Calculated properties

quartz (silica) [P3$_{2}$21, trigonal], substitutional nitrogen impurity at the oxygen site complexed with a substitutional magnesium impurity at the silicon site (NO–MgSi), charge 0, spin 1/2, about C1 symmetry, nucleus: O with 1 N at 1.34 Å and 1 Si at 1.71 Å, 1.34 Å from the atom with the most spin / DD-PBE0 on HSE06 geometries / isotropic ¹⁷O hyperfine constant A$_{iso}$: -34.4 MHz / ¹⁷O dipolar hyperfine coupling T (A∥ = a$_{iso}$ + 2T): -36.1 MHz / C$_{Q}$(¹⁷O): -13.0 MHz / N↑ − N↓ in the atom's Voronoi cell: 0.187 electrons
m-hafnium oxide, titanium interstitial defect (Ti$_{\mathrm{i}}$), charge +1, spin 1/2, about Ci symmetry, nucleus: O with 4 Hf at 2.15 to 2.29 Å, 3.13 Å from the atom with the most spin, mean of 2 alike / HSE06 / isotropic ¹⁷O hyperfine constant A$_{iso}$: -11.6 MHz / ¹⁷O dipolar hyperfine coupling T (A∥ = a$_{iso}$ + 2T): -3.22 MHz / C$_{Q}$(¹⁷O): 0.65 MHz / electric field gradient asymmetry parameter: 0.70 / N↑ − N↓ in the atom's Voronoi cell: 0.029 electrons / s-orbital spin population in the atom's PAW sphere: 0.001 electrons